DFT results

* tetragonal YCu4Al8Si [I4/mmm]: DFT-r2SCAN plasma frequency 4.60 eV, √⟨v_F²⟩ 7.90 ×10⁵ m/s, bulk resistivity × electron mean free path 19.6 ×10⁻¹⁶ Ω m², plasma frequency along the direction where it is lowest 3.33 eV, maximum plasma frequency 5.13 eV, ρλ product along the best axis 16.3 ×10⁻¹⁶ Ω m²
* orthorhombic TlTi2F7 [Cmmm]: r2SCAN+U occupation n_6s per Tl atom 1.9, band center ε_6s − E_VBM of occupied Tl states -3.76 eV, occupation n_6p per Tl atom 0.4, band center ε_6p − E_VBM of occupied Tl states -5.92 eV, occupation n_3d per Ti atom 1.9, band center ε_3d − E_VBM of occupied Ti states -3.45 eV
* orthorhombic Sc8Co2Ag [Imm2]: DFT-r2SCAN largest sphere-integrated spin magnetic moment 1.05 μ_B, energy of the most stable non-altermagnetic spin configuration with respect to the most stable altermagnetic one -1.9 meV per magnetic atom
* monoclinic Ir3In2Sn2 [C2/m]: DFT-r2SCAN Re ε_r at 633 nm wavelength -2.7, ε_2 at 633 nm 14
* monoclinic CsErGeTe3 [P21/m]: r2SCAN+rVV10 formation enthalpy -1.11 eV atom⁻¹
* tetragonal Ac3Nb2N5S2 [I4/mmm]: DFT-r2SCAN density of states effective mass for electrons 0.52 mₑ, N_c at 300 K 9.5e+18 cm⁻³, CB1–CB2 separation 0.12 eV, effective mass (holes) 1.2 mₑ, density of states effective mass of holes 2.7 mₑ, effective density of states for holes at T = 300 K 1.1e+20 cm⁻³
* TiW2B2 [P4/mbm]: DFT-r2SCAN average net Bader charge per Ti atom 1.32 e, average net Bader charge per W atom 0.44 e, average net Bader charge per B atom -1.10 e
* Ta2BeP [P21/m]: DFT-r2SCAN optical absorption per unit volume of a small spherical particle in water between 400 and 700 nm 14 μm²/μm³, optical absorption per unit volume of a small spherical particle in water between 700 and 1350 nm 5.6 μm²/μm³
* hexagonal Ho5Ga3 [P63/mcm]: DFT-r2SCAN total moment (4f moments not included) 0.82 μB per formula unit, magnetisation excluding the 4f contribution 0.046 T, Fermi-level spin polarization in percent (4f moments excluded) 2
* monoclinic PbAl2Cl8 [C2/c]: r2SCAN shifted to the HSE06 gap with spin–orbit coupling refractive index at 589 nm nearly normal to the ab plane 1.81, RI at 589 nm (vibration direction 5° from a) 1.82, refractive index n along [010] at λ = 589 nm 1.83
* rhombohedral Ba2CoB6O12 [R-3]: r2SCAN+U bandgap pressure coefficient α_P -9.8 meV/GPa, computed volumetric deformation potential of the energy gap 0.63 eV, computed dE_g^dir/d ln V 0.60 eV, volume scaling exponent of the magnetic moment -0.01, K 63.9 GPa
* orthorhombic Dy7Ir2Te2 [Imm2]: DFT-r2SCAN perceptual lightness L* 69, a* 4, CIELAB b* 5, CIELAB chroma C* 7